{"formula": "LaAl2", "sg": "P63/mmc", "xc": "DFT-r2SCAN", "mean Bader effective charge Q_B of La [e]": 1.09, "mean Bader effective charge Q_B of Al [e]": -0.55}
{"formula": "VW4Al", "sg": "C2/m", "xc": "DFT-r2SCAN", "electric field gradient (EFG) V_zz at vanadium nuclei [×10²¹ V/m²]": 3.97, "asymmetry parameter of the electric field gradient at V": 0.40, "magnitude of C_Q(V) [MHz]": 4.99, "frequency of the uppermost V NQR line [MHz]": 1.05, "electric field gradient (EFG) V_zz at aluminum nuclei [×10²¹ V/m²]": 0.10, "asymmetry parameter of the electric field gradient at Al": 0.69}